DFT results

OH-terminated SiO2(101) (α-cristobalite, single silanols, 4.9 OH nm⁻²), etch step (*O)3Si(NH2) + HF(g) + H2O(g) → (*O)2SiF(NH2) + *OH + H2O(g) (HF breaking the Si-O back bond, with H2O as the proton's relay), 1.63 nm² surface cell by r²SCAN+rVV10 (remark: not checked against measurements; a better way to the gas may need less) -> desorption energy of the gas-phase product 0.52 eV
180° ferroelectric domain wall parallel to (110) in the polar orthorhombic (Pca2_1) phase of ZrO2, with the tetragonal pattern kept and the polar layers shifted by half a cell by HSE06 on r²SCAN+rVV10 geometries (remark: not checked against measurements) -> calculated VBM–CBM gap (of a single domain, on the supercell's k-mesh) 5.6 eV, calculated VBM–CBM gap (with the walls, on the supercell's k-mesh) 5.6 eV, ΔEv (relative to single domain) 0.03 eV, conduction band edge relative to a single domain's 0.03 eV
gas-phase reaction MoH2Cp2 + cyclo[OSiH2OSiH2OSiH2] → MoH(OSiH2OSiH2OSiH3)Cp2, second reactant: a molecular model of a siloxane ring of three Si; surface modeled: silica by transition-state theory with Eckart tunneling on PBE0-D3(BJ)//ωB97X-D3(BJ) (remark: not checked against measurements; part of the path wasn't followed, so the barrier may be higher) -> log10 of the bimolecular rate constant in cm³/(molecule·s) at 100 °C (high-pressure limit) -42.0, log10 of the bimolecular rate constant in cm³/(molecule·s) at 200 °C (high-pressure limit) -36.3, log10 of the bimolecular rate constant in cm³/(molecule·s) at 300 °C (high-pressure limit) -32.5, log10 of the bimolecular rate constant in cm³/(molecule·s) at 400 °C (high-pressure limit) -29.9
pristine β-Si3N4(10-10), surface N atom (bonded to 3 Si, and to Hf of the adsorbate; 0.3 Å below the adsorbate-free surface's top heavy atom) beside reacted HfCl4 (split into Cl2Hf (on N and Si) and 2 × Cl (on Si)), areal coverage of 0.76 per square nanometer by r²SCAN+rVV10 (remark: other products may be lower) -> minimum N–Si bond length 1.74 angstrom, max. N-Si bond distance 1.79 angstrom, N–Hf bond length to the adsorbate 2.35 angstrom
polar orthorhombic (Pca21) Hf0.5Zr0.5O2 with Ge on 6.25% of the cation sites, (001) film, -2% biaxial strain, one Hf15Zr15Ge2O64 SQS, lowest-barrier unconstrained switching path found, 32 f.u. by r²SCAN+rVV10 (remark: not checked against measurements) -> polarization switching barrier 19.7 meV per formula unit
amorphous In-Ga-Zn-O (In:Ga:Zn = 4:1:1), O atom (bonded to 3 In and 1 Ga; to 2 In and 1 Ga without the defect; 3.09 Å from the defect) at interstitial H (charge +1; as a hydroxyl; nearest metals Zn at 2.3 Å, In at 2.6 Å, Ga at 2.7 Å, In at 2.7 Å and In at 2.9 Å) by r2SCAN (remark: not checked against measurements; a learned potential made the glass; includes a lasting rearrangement of the glass; without the cell's charged background, about 0.2 eV higher per unit of positive charge; with the core hole its sign may differ) -> initial-state ΔBE(O 1s) vs. the O mean in the defect-free film -0.12 eV, initial-state ΔBE(O 1s) vs. the same atom without the defect -0.15 eV
C in Fd-3m, substitutional Os dopant (OsC), overall spin moment 1 μB when the defect charge is +1, 0 μB when it is 0 by DD-r²SCAN (remark: such barriers missed their lab check, and real ones can be far lower) -> Marcus hole-capture barrier, q = 0 1.24 eV
surface reaction AlF2I_ads → AlFI_ads + F_ads on CoAl(110), Al/Co termination by optB88-vdW//rev-vdW-DF2 (remark: the same calculation in rev-vdW-DF2 missed its lab check) -> apparent activation energy relative to the gas-phase reactant -1.34 eV
CH2CH adsorbed on Si-terminated ZrSi2(021) (axes c < a < b) by rev-vdW-DF2 -> smallest bond length between C of the adsorbate and Si of the surface 1.87 angstrom, smallest bond length between C of the adsorbate and Zr of the surface 2.54 angstrom, longest C-H bond length in the adsorbate 1.10 angstrom, length of the C–C bond in the adsorbed state 1.37 angstrom
amorphous In-Ga-Zn oxide (In:Ga:Zn = 1:3:6), O atom (bonded to 1 Ga and 2 Zn; 3.03 Å from the defect) at an O vacancy holding one H (charge +1; as H on metal; the missing O was bonded to 1 Ga and 3 Zn; nearest metals Zn at 1.7 Å, Zn at 1.9 Å, Zn at 2.2 Å, Ga at 2.9 Å and Zn at 2.9 Å) by HSE06 on r²SCAN geometries (remark: such values missed their lab check; a learned potential made the glass) -> ¹⁷O QCC (C_Q) 5.75 MHz
the reactant complex of the gas-phase abstraction Ru(EtCp)2 + H → Ru(cyclo[C(CHCH3)CHCHCHCH])(EtCp) + H2, doublet by PW6B95-D3(BJ)//ωB97X-D3(BJ) (remark: not checked against measurements) -> relative enthalpy at 298 K (vs. separated reactants) -1.3 kJ mol⁻¹
CHCHCH on MnP-type RhSi(011), Si-terminated, in the b < a < c axis setting by r²SCAN+rVV10//rev-vdW-DF2 (remark: the same calculation in rev-vdW-DF2 missed its lab check) -> formation energy relative to CH4(g) and H2(g) 3.37 eV
the gas-phase dissociative ionization e⁻ + SnMe(OMe)2 → Sn(OMe)2 + CH3⁺ + 2 e⁻ by PBE0-D3(BJ)//ωB97X-D3(BJ) (remark: not checked against measurements) -> minimum energy thermochemically required for the reaction at 0 K 10.81 eV
cyclo[CH(O)CH2CHCHCHCH2CH2CH]* + O* → cyclo[CH(O)CH2CHCHCHCHCH2CH]* + OH* on Cu(111) by optB88-vdW//rev-vdW-DF2 (remark: not checked against measurements) -> reaction energy at infinite separation of the adsorbed species -0.42 eV
amorphous InGaZnO4 (cooled at 3 K/ps), In atom (bonded to 6 O; 3.74 Å from the defect) at interstitial H (charge -1; as a hydroxyl; nearest metals Ga at 2.5 Å, Zn at 2.5 Å, In at 2.6 Å, In at 2.6 Å and Zn at 3.3 Å) by HSE06 on r²SCAN geometries (remark: such values missed their lab check, which had only other elements; a learned potential made the glass; it may ionize in a larger cell; metals trap two of the electrons, and in HSE06 such forms are almost never as stable as charge +1) -> C_Q (e²qQ/h) of ¹¹⁵In 297 MHz
gas-phase ion-pair formation e⁻ + Co(C2Me2)(CO)(NO) → Co(C2Me2)(NO)⁻ + CO⁺ + e⁻, C2Me2: 2-butyne by B2GP-PLYP-D3(BJ)//ωB97X-D3(BJ) (remark: not checked against measurements) -> minimum energy thermochemically required for the reaction at 0 K 14.80 eV
InGaZnO4 (R3m) with Ge on 11.1% of the Zn sites (1.4×10²¹ cm⁻³), crystal with Ga and Zn in separate layers, periodic array of neutral dopants, at the undoped r2SCAN lattice, no spin-orbit coupling by HSE06 on r²SCAN geometries (remark: not checked against measurements) -> energy of the lowest VBM-derived level in the doped crystal relative to the undoped VBM -0.602 eV, spectral weight carried by the lowest component of the split valence band maximum 9 %, valence band edge shift due to doping (second split component from the bottom) -0.156 eV, spectral weight w of the second-lowest-lying state split from the VB edge 64 %
gas-phase dissociation Ni(vtms)(CO)2 → Ni(CO)2 + SiMe3(vinyl), vtms: vinyltrimethylsilane by r²SCAN-D4//ωB97X-D3(BJ) (remark: not checked against measurements) -> bond strength (BDE, 0 K) 1.77 eV
hcp Ru (11-23)[1-100] symmetrical tilt grain boundary containing H, interstitial segregant, 3.63 atoms/nm² of boundary by LAK + Landauer transport (remark: the same calculation in r2SCAN missed its lab check on pure metals' clean boundaries; the solute changed the boundary's structure; may not be converged) -> additional specific resistance due to the solute -0.053 fΩ m², AR 0.604 fΩ m², mean electron reflectance 51.3 %, specific Landauer conductance (per unit area) 0.8502 ×10¹⁵ S/m²
a-Si2N2O, one N2 molecule, diffusion bottleneck of a single cell, ring with 5 Si, 4 N and 1 O, center 1.04 Å from the nearest atom of the guest-free host, shortest contact d(N–O) = 2.19 Å by r²SCAN on r²SCAN+rVV10 geometries (remark: not checked against measurements; a learned potential made the glass; for the intact gas, which may also react with the glass) -> ETS − E_gas for permeation (TS: highest point of the easiest path through the glass, gas: free-gas reference state) 6.82 eV, migration barrier from the lowest-energy site to the highest saddle point on the most favorable path through the glass 6.23 eV
Ru(EtCp)2 adsorbed on bare NiSi(010), in the setting Pnma, whose b is the shortest axis, molecular adsorbate, areal density 0.44 nm⁻² by vdW-DF2 (remark: not checked against measurements; the thin slab distorts; the surface is metastable, as it has a lower form) -> adsorption energy (negative if bound) -0.63 eV
amorphous In-Ga-Zn-O (In:Ga:Zn = 2:3:1), O atom (bonded to 2 Ga and 1 Zn; 3.05 Å from the defect) at an O vacancy (charge 0; the missing O was bonded to 1 In and 2 Ga; nearest metals In at 1.4 Å, Ga at 2.0 Å, Ga at 2.5 Å, Zn at 3.5 Å and Ga at 3.5 Å) by r2SCAN (remark: not checked against measurements; a learned potential made the glass; with the core hole its sign may differ) -> initial-state ΔBE(O 1s) vs. the O mean in the defect-free film -0.24 eV, initial-state ΔBE(O 1s) vs. the same atom without the defect 0.31 eV
monoclinic HfO2 in P21/c, Sn on Hf's site, net spin 0 μB at charge 0 and 1 μB at charge -1 by HSE06 + one-dimensional multiphonon theory (remark: one charge is never the lowest (negative U); from an extrapolated curve; near or past the s-wave limit, so it only shows fast capture; such values missed their lab check badly, and real capture can be far faster) -> direct NMP electron capture cross section, 300 K, charge state 0 5.3e-14 cm², direct NMP electron capture cross section, 150 K, charge state 0 8.1e-14 cm², direct NMP electron capture cross section, 450 K, charge state 0 4e-14 cm², electron capture coefficient Cn at 300 K by direct multiphonon capture, initial charge state 0 5e-07 cm³/s, Ea of the electron capture cross section around 300 K, defect initially in charge state 0 -0.02 eV
bare molybdenum(110), reaction C2H5S* → C2H4 + SH* at a full inhibitor layer of ethanethiol (bound by EtSH → C2H5S* + ½ H2; 5.9 per nm²), 1.54 nm² supercell by transition-state theory on rev-vdW-DF2//r²SCAN+rVV10 (remark: r2SCAN+rVV10 missed its lab check on layers' densities and losses; with estimated vibrations) -> forward Arrhenius activation energy at 250 °C 1.24 eV, decadic logarithm of the rate constant for the forward step in s⁻¹ at 250 °C 1.3, log10 kr (reverse reaction, kr in s⁻¹) at 250 °C 11.3